DFT results

rhombohedral Zr2NbMo3 (R-3m) | PET-MAD-S 1.6 (machine-learned potential) | volume 18.9 Å³/atom